Computed values

Crystal & Symmetry & Case & Method & Result \\
\hline
trigonal Te & P3221 & -0.8% uniaxial strain along [11-20] & PBE+D3(BJ) & strain energy per atom 0.219 meV/atom; uniaxial stress σ (positive in tension) -0.254 GPa \\
CuSn & P63/mmc & on the lattice of AuSn & PET-OMAD-S (machine-learned potential) & lowest zone-centre optic mode frequency (negative when imaginary) 70.26 1/cm \\
Eu2Mn3O5 & Immm & - & PBE+U & ΔHf -2.34 eV atom⁻¹ \\
Sr2Ti2P2OF2 & I4/mmm & - & DFT-r2SCAN & average DOS within approximately ±0.2 eV of the Fermi level 0.377 states/eV per atom \\